Computed values

Compound & Space group & Method & Remark & Result \\
\hline
AcLaTl$_{2}$Se$_{2}$S$_{2}$ & P2/m, #10 & DFT (PBEsol) & - & E$_{form}$ -1.4 eV per atom \\
GeHf$_{2}$Te$_{3}$ & P-3m1, #164 & optB88-vdW & - & volume per atom 27 Å³/atom \\
VCr intermetallic & Pm-3m, #221 & DFT-LDA & - & D(E) averaged from about 0.2 eV below to about 0.2 eV above E$_{F}$ 0.814 states/eV per atom; Fermi velocity averaged over the Fermi surface 5.286 10⁵ m/s; polycrystalline shear modulus in the Voigt-Reuss-Hill approximation 65.37 GPa; polycrystalline Young's modulus (Hill) 180.8 GPa; C11 445.2 GPa; C12 162.0 GPa \\
Zr$_{2}$PtPdSi$_{2}$ (zirconium platinum palladium silicide) & P-6m2, #187 & DFT-LDA & - & D(E) averaged from about 0.2 eV below to about 0.2 eV above E$_{F}$ 0.768 states/eV per atom \\
B$_{3}$AlP$_{3}$Sb & Cm, #8 & DFT-LDA & doubtful: the gap is so narrow that the bands may be inverted & CBM effective mass 0.32 m_e \\
BaCaZn$_{2}$In$_{2}$ intermetallic & P-3m1, #164 & DFT (PBEsol) & - & calculated energy band gap 0.0 eV \\
La$_{2}$Ag$_{3}$NiAl$_{2}$ intermetallic & P3m1, #156 & HSE06 hybrid DFT & - & D(E) averaged from about 0.2 eV below to about 0.2 eV above E$_{F}$ 0.518 states/eV per atom \\
Mg$_{4}$SeO$_{3}$ & Pm-3m, #221 & PBEsol+D3 & - & CBM effective mass 0.25 m_e \\